Computed values

YTiZr (No. 156); DFT-r2SCAN; lowest optical phonon at the zone centre (negative if imaginary) 52.93 cm⁻¹
Sc2GeSe (R-3m); DFT-HSE06 (remark: doubtful: it includes the strain energy of another functional's geometry); formation energy -1.4 eV per atom
Hf2CrN (No. 71); DFT (LDA); net magnetic moment 0.0 μB per atom
LaYV2O8 (No. 119); DFT-r2SCAN (remark: without LO-TO splitting); highest zone-center phonon frequency 907 cm⁻¹